In3Au4La [P4/mmm] by DFT (PBEsol) → V/N 23.0 Å³/atom
HgZn3S4 [P3m1], +2% biaxial strain in the (0001) plane, other dimensions held by hybrid DFT (HSE06) → calculated energy gap 1.84 eV